First-principles data

* Ge6Si (C2/m), neutral Ge vacancy (site 2 of 6), 42-atom cell: PBE0 maximum site-projected spin moment 0.112 μ_B